Compound & Symmetry & Functional & Result \\
\hline
ordered Cs0.5Rb0.5BH4 & R-3m, rhombohedral & DFT (r2SCAN) & per-atom electron population of the occupied H(1s) states 1.0; VBM-referenced center of mass of the occupied H 1s partial DOS -1.54 eV \\
Al2O7V2 & C2/c, monoclinic & r²SCAN+U & modulus of rigidity 56.2 GPa; Young's modulus 148 GPa; Poisson's coefficient ν 0.32; ρ 3.54 g cm⁻³; incompressibility K 129 GPa; universal anisotropy index A^U 0.90 \\
Bi2O5Sr2 & P2_1/c, monoclinic & DFT (r2SCAN) & magnitude of the Bi quadrupole coupling constant 654 MHz; Bi NQR frequency ν_NQR (highest line) 106 MHz \\
YCo2As2 & P4/nmm & DFT (r2SCAN) & CIE L* 74; CIE a* -2; b* 7; CIE 1976 a,b chroma 8 \\